formula & space group & case & functional & result \\
\hline
MnNi4Ge & C2/m & (1 0 0) surface plane, 11.2 Å thin film & HSEsol & density of electronic states g(E) within roughly 0.2 eV on either side of the Fermi level 0.228 states/eV per atom; spin polarisation near the Fermi level 6.46 %; highest spin magnetic moment among all atomic sites 3.887 Bohr magnetons \\
melilite-type Ca2CoSi2O7 & - & Na_Ca center, sublattice concentration 1/8 & DFT-PBEsol & total magnetization of the cell 13 Bohr magnetons; highest spin magnetic moment among all atomic sites 2.530 Bohr magnetons \\
Ca8Bi5S & I-4 & In_Bi center (site 1 of 2), sublattice concentration 1/10 & DFT (r2SCAN) & density of electronic states g(E) within roughly 0.4 eV on either side of the Fermi level 0.280 states/eV per atom \\
ZrCuGeAs & P4/nmm & Si substituting for Ge, 25% Si & DFT (r2SCAN) & density of electronic states g(E) within roughly 0.4 eV on either side of the Fermi level 0.192 states/eV per atom \\